Computed values

crystal & symmetry & system & method & BSE refractive index at 589 nm & lab value \\
\hline
KNbO3 & Pm-3m & - & G0W0+BSE & 2.552 & KNbO3 (Amm2): refractive index = 2.3 \\
MgZnPN3 & Cm & 2 + 2 superlattice & HSE06+BSE & 2.236 & - \\
A-type lutetium(III) oxide & P$\bar{3}$m1 & - & HSE06+BSE & 2.180 & Lu2O3 (Ia-3): refractive index = 1.9 \\
post-perovskite magnesium metagermanate & - & - & HSE06+BSE & 2.012 & MgGeO3 (phase not stated): refractive index = 1.755 (at 589 nm, middle principal value) \\
tetragonal zirconium oxide & - & - & HSE06+BSE & 2.385 & ZrO2 (tetragonal, P42/nmc): refractive index = 2.05 (film, visible region, approximate) \\
fluorite-type SnO2 & Fm-3m & - & HSE06+BSE & 2.358 & SnO2 (P42/mnm): refractive index = 1.997 (at 589 nm) \\
BiO$_3$Y & P$\bar{3}$m1 & superlattice with a 2 + 2 repeat & G0W0+BSE & 2.472 & - \\
ZrSnO4 & Cmmm & 1 + 1 superlattice & HSE06+BSE & 2.131 & - \\
SrAt2 & P-3m1 & - & HSE06+BSE & 2.290 & - \\
CaF$_4$Sr & P4/mmm & superlattice with a 1 + 1 repeat & HSE06+BSE & 1.569 & - \\